DFT results

1. CdCePt4 (F-43m): r²SCAN ΔEf -0.89 eV atom⁻¹
2. B4Co4Lu (P42/nmc): r²SCAN maximum local magnetic moment 0.67 Bohr magnetons, Fermi-level spin polarization magnitude 40 %
3. BiF4K (P21/m): r²SCAN ρ 5.91 g/cm³, decomposition energy ΔEd (compound minus competing phases) 23 meV atom⁻¹, cohesive energy 3.88 eV atom⁻¹
4. sodium ferrite (NaFeO2) (P41212): a study of an altermagnet's splitting in HSE06 (with r²SCAN's k-mesh correction) average altermagnetic splitting ⟨ΔE⟩ from HSE06 0.027 eV